DFT results

* Al(CH3)3/Mo(111): optB88-vdW//rev-vdW-DF2 (remark: the same calculation in rev-vdW-DF2 missed its lab check on binding energies; some starts fell apart, so it may be short-lived) harmonic free energy of adsorption at 10 Pa (200 °C) -1.46 eV, harmonic free energy of adsorption at 10 Pa (300 °C) -1.16 eV, harmonic free energy of adsorption at 10 Pa (400 °C) -0.86 eV
* cyclo[CH2CH2CH2CHCH] adsorbed on Si-terminated tetragonal MoSi2(112): optB88-vdW//rev-vdW-DF2 (remark: the same calculation in rev-vdW-DF2 missed its lab check on binding energies) harmonic free energy of adsorption at 10 Pa (200 °C) 0.02 eV, harmonic free energy of adsorption at 10 Pa (300 °C) 0.30 eV, harmonic free energy of adsorption at 10 Pa (400 °C) 0.58 eV
* cyclo[CH(CH2CH3)CH2CH2CH2CH2] adsorbed on Ru(0001): r2SCAN+rVV10//rev-vdW-DF2 (remark: the same calculation in rev-vdW-DF2 missed its lab check on binding energies) harmonic free energy of adsorption at 10 Pa (200 °C) 0.14 eV, harmonic free energy of adsorption at 10 Pa (300 °C) 0.40 eV, harmonic free energy of adsorption at 10 Pa (400 °C) 0.66 eV